With transition-state theory on HSE06-D3(BJ)//r2SCAN+rVV10, we obtain for the reaction C2H5* + H2O → C2H6O + H* at a full inhibitor layer of iodoethane (bound by EtI → C2H5* + I*; 1.7 per nm²) on amorphous HfO2 with 6.7 OH per nm² (1.19 nm² cell, gas at 10 Pa) (remark: r2SCAN+rVV10 missed its lab check on layers' densities and losses; one patch of a glass that a learned potential made; other bonds change too) an activation energy from the local Arrhenius slope for gaseous product desorption at 250 °C of 0.86 eV and a log10 of the desorption rate constant of the gaseous product in s⁻¹ at 250 °C of 9.1.